DFT results

| Compound | Symmetry | Case | Functional | Remark | Result |
|---|---|---|---|---|---|
| gaseous BH2⁺ | - | singlet, cation of: boron dihydride | ωB97X-D3(BJ) | - | Hirshfeld partial charge on boron 0.81 e; charge on each hydrogen atom by Hirshfeld partitioning 0.09 e |
| amorphous InZnO_x (In/Zn = 1/1) | - | Zn atom (bonded to 4 O at 1.96 to 2.07 Å), quenched structure 3, no defects | HSE06 on r2SCAN geometries | such values missed their lab check; a learned potential made the glass | ⁶⁷Zn NMR quadrupolar coupling parameter C_Q 17.7 MHz |
| TiI4 adsorbed on Si-terminated C54 TiSi2(111) with 8.8 × 10¹⁴ atoms/cm² of predeposited Si | - | surface cell area 1.36 nm² | RPBE//rev-vdW-DF2 | the same calculation in rev-vdW-DF2 missed its lab check on clean surfaces; an adsorbed state may be short-lived | ΔΔE_ads vs. clean surface (positive = weaker binding) 0.28 eV |
| the gas-phase dissociation MnMe(CO)2 → MnMe(CO) + CO | - | - | B2GP-PLYP-D3(BJ)//ωB97X-D3(BJ) | not checked against measurements; spin-contaminated; a structure keeps a stray imaginary mode | dissociation energy at 0 K 0.59 eV |
| dissociative electron capture by gaseous WCl3(NH2) to give WCl2(NH2)⁻ and atomic chlorine | - | - | PBE0-D3(BJ)//ωB97X-D3(BJ) | not checked against measurements; a ground state's spin is unsure | thermodynamic threshold energy at 0 K 2.88 eV |
| amorphous In-Ga-Zn oxide (In:Ga:Zn = 1:3:6) | - | O atom (bonded to 1 Ga and 2 Zn; 3.14 Å from the defect) at an O vacancy (charge 0; the missing O was bonded to 1 In, 2 Ga and 1 Zn; nearest metals Ga at 1.6 Å, Ga at 1.7 Å, Zn at 1.8 Å, In at 2.8 Å and Ga at 3.2 Å) | HSE06 on r2SCAN geometries | such values missed their lab check; a learned potential made the glass | C_Q(¹⁷O) 5.58 MHz |
| amorphous InGaZnO4 with 6.9 OH per nm² | - | surface Ga atom (bonded to 3 O, and to C of the adsorbate; 2.0 Å below the adsorbate-free surface's top heavy atom) beside reacted AlEt3 (split into C4H10Al (on O) and C2H5 (on Ga)), coverage 0.86 per nm² | PBEsol ΔSCF on r2SCAN+rVV10 geometries | its lab check passed, but had no case like this; one small patch, and a learned potential made the glass; the surface is metastable, as it has a lower form; its calibration, in a metal, may not carry over; other products may be lower | Ga 2p3/2 core ionization energy (relative to the vacuum level of the surface with no adsorbate, calibrated using one experimental peak) 1121.41 eV |
| α-cristobalite SiO2(101) with 4.9 single Si-OH groups per nm² | - | reaction O-Co(C5H5)* + H2O + H2O → O-Co(OH)* + CpH + H2O (co-reactant's ligand exchange; following O-H* + CoCp2 → O-Co(C5H5)* + CpH; the grafted Co is bonded to one O and one OH of the surface), 1.63 nm² surface cell | transition-state theory on rev-vdW-DF2//r2SCAN+rVV10 | r2SCAN+rVV10 missed its lab check on barriers; a spin crossing wasn't calculated; the products lie above the transition state; the reference surface isn't in its lowest form; the reference surface relaxed to a lower form | log10 of the rate constant in s⁻¹ from the adsorbed state at 100 °C 2.4; log10 of the rate constant in s⁻¹ from the adsorbed state at 200 °C 4.2; log10 of the rate constant in s⁻¹ from the adsorbed state at 300 °C 5.3; log10 of the rate constant in s⁻¹ from the adsorbed state at 400 °C 6.1 |
| MoSi2 | I4/mmm | Au diffusing interstitially | PBEsol on r2SCAN geometries | not checked against measurements | activation energy for migration within the (001) plane 1.44 eV; upper bound on the barrier to 3D long-range migration, Em 3.55 eV |
| SiH2N(C(CH3)(NCH(CH3)2))(CH(CH3)2)* → iPr-amd* + SiH2* on Co(0001) | - | iPr-amd: N,N'-diisopropylacetamidinate | RPBE//rev-vdW-DF2 | the barrier may be far too high, as the path may not begin at the reactant's lowest pose; further bonds break past the saddle | forward activation barrier from the adsorbed reactant 1.62 eV |
| SiMe3(OMe) adsorbed on bare cubic TaN(100), distorted | - | coverage 0.65 per nm², reacted: split into SiC3H9 (on N) and CH3O (on Ta), 1 Si-O bond opened | r2SCAN+rVV10 | this method missed its lab check; the thin slab distorts; the surface is metastable, as it has a lower form; other products may be lower | E_ads for reactive adsorption from the gas phase (negative if exothermic) -1.75 eV |
| InNbS2 | P-6m2 | after r2SCAN structural relaxation | HSE06 | - | (ρ₀λ)_a, constant mean free path 20.8 ×10⁻¹⁶ Ω m²; c-axis ρ₀λ figure of merit in the constant-mean-free-path approximation 43.7 ×10⁻¹⁶ Ω m²; ρ0λ from the directionally averaged conductivity in the constant-mean-free-path approximation 25.2 ×10⁻¹⁶ Ω m² |